When the initial uptake of SiH3(NSi2H6) with no inhibitor on Si(100)-(2×1), with one H on each dimer atom versus amorphous Si3N4 with 4.3 NH2 and 4.3 NH per nm² (precursor partial pressure 10 Pa) is calculated with transition-state theory on optB88-vdW//r2SCAN+rVV10 (no better than guessing on published processes) (remark: r2SCAN+rVV10 missed its lab check on sticking probabilities; first steps on ideal surfaces, not a film's selectivity; one patch of a glass that a learned potential made; the slab has a lower form; this approach missed its lab check on selectivity; uptake on Si3N4 may be too low), the log10 uptake rate ratio (H-terminated Si/Si3N4) at 150 °C is -11.3, the log10 uptake rate ratio (H-terminated Si/Si3N4) at 250 °C is -9.1 and the log10 uptake rate ratio (H-terminated Si/Si3N4) at 350 °C is -7.6.